DFT-PBEsol predicts that chalcopyrite AgGaTe2 (temperature: 300) has a lattice thermal conductivity along c at 300 K by the Boltzmann equation in PBEsol of 2.47 W/(m K). Experimentally, AgGaTe2 (I-42d) has a thermal conductivity of 1 W/(m K) (chalcopyrite, 300 K).